Calculated properties

## NbAu2 in P6/mmm, (10-10) surface, 4.0 Å film
r²SCAN results
⟨dNN⟩: 2.743 angstrom
film thickness (nucleus to nucleus): 2.796 angstrom
separation of the closest pair of atoms: 2.743 angstrom

## CrRu₂Zn in P4/mmm, (110) slab, 8.1 Å film
r²SCAN results
⟨dNN⟩: 2.455 angstrom
film thickness (nucleus to nucleus): 6.640 angstrom
separation of the closest pair of atoms: 2.321 angstrom